First-principles data

triclinic CrPSe4 (space group P-1), neutral interstitial lithium, cell size N_atoms = 36
functional: r2SCAN+rVV10
cell spin magnetic moment: 19 μ_B
largest on-site spin moment: 3.314 μ_B